With Meep, on r²SCAN, we obtain for Al5CuMo2 in P-4m2, #115 (gap: HSE06, wavelength: 365, period: 100, width: 30, height: 150) a wire-grid extinction ratio (ER) at λ = 365 nm of 50.9 dB and a wire-grid transmittance T at λ = 365 nm of 60 %.

Calculations on half-Heusler BiPtSc with Meep, on r²SCAN yield a wire-grid extinction ratio (ER) at λ = 365 nm of 31.8 dB and a wire-grid transmittance T at λ = 365 nm of 65 %.

Calculations on Nb2Ni3RhZn2 in Pn-3m with Meep, on r²SCAN yield a wire-grid extinction ratio (ER) at λ = 365 nm of 39.7 dB and a wire-grid transmittance T at λ = 365 nm of 66 %.

Calculations on Ca3In4La in R-3m, #166 with Meep, on r²SCAN yield a wire-grid extinction ratio (ER) at λ = 365 nm of 18.8 dB and a wire-grid transmittance T at λ = 365 nm of 64 %.

With an index that was given by hand, we obtain for hexagonal CW in P-6m2, #187 (gap: HSE06, wavelength: 365, period: 100, width: 30, height: 150) (remark: a lower bound, with an index that was given by hand) a wire-grid extinction ratio (ER) at λ = 365 nm of 67.6 dB.

Calculations on half-Heusler ZrCoSb in F-43m with Meep, on r²SCAN with the gap of HSE06 yield a wire-grid extinction ratio (ER) at λ = 365 nm of 51.5 dB and a wire-grid transmittance T at λ = 365 nm of 53 %.

With Meep, on r²SCAN, we obtain for ScRu3C in Pm-3m a wire-grid extinction ratio (ER) at λ = 365 nm of 44.5 dB and a wire-grid transmittance T at λ = 365 nm of 62 %.

Calculations on AsSb in P6_3mc, #186 with Meep, on r²SCAN with the gap of HSE06 yield a wire-grid extinction ratio (ER) at λ = 365 nm of 28.8 dB and a wire-grid transmittance T at λ = 365 nm of 63 %.